At the HSE06 on r2SCAN+rVV10 geometries level, layered hexagonal (held flat) GaN with Be on 25% of the cation sites and Hf on 25% of the cation sites (stress-free, one quasi-random Ga24Be12Hf12N48 cell) (remark: not checked against measurements) shows a highest filled level relative to the wurtzite phase's (aligned at the anions) of 1.01 eV and a lowest empty level relative to the wurtzite phase's (aligned at the anions) of -0.09 eV.
At the HSE06 on r2SCAN+rVV10 geometries level, AlN in the NaCl (B1) structure containing 12.5% strontium and 12.5% titanium on the metal sites (σ = 0, single SQS configuration, Al36Sr6Ti6N48) (remark: not checked against measurements) shows a highest filled level relative to the wurtzite phase's (aligned at the anions) of -0.24 eV and a lowest empty level relative to the wurtzite phase's (aligned at the anions) of 0.01 eV.
According to HSE06 on r2SCAN+rVV10 geometries, AlN in the NaCl (B1) structure containing 37.5% magnesium and 12.5% molybdenum on the metal sites (σ = 0, single SQS configuration, Al24Mg18Mo6N48) (remark: not checked against measurements; an electronic state is unsure) has a highest filled level relative to the wurtzite phase's (aligned at the anions) of -0.35 eV and a lowest empty level relative to the wurtzite phase's (aligned at the anions) of 0.67 eV.
At the HSE06 on r2SCAN+rVV10 geometries level, Al0.67Sc0.33N in the NaCl (B1) structure containing 4.17% magnesium and 4.17% silicon on the metal sites (σ = 0, single SQS configuration, Al28Sc16Si2Mg2N48) (remark: not checked against measurements) shows a highest filled level relative to the wurtzite phase's (aligned at the anions) of 1.08 eV and a lowest empty level relative to the wurtzite phase's (aligned at the anions) of -0.75 eV.